Computed values

Task: estimate the rev-vdW-DF2 result for NH3 adsorbed on Mo(110) precovered with 12.5 NH per nm² (1.12 nm² cell).
Answer: shortest N–Mo bond length between adsorbate and surface 2.33 angstrom and internal N-H bond length of the adsorbate 1.03 angstrom

Task: estimate the rev-vdW-DF2 result for imidazole adsorbed on bare β-Mo2N(001) (coverage 0.69 per nm², intact) (remark: the surface is metastable, as it has a lower form).
Answer: shortest bond from adsorbate N to surface Mo 2.14 angstrom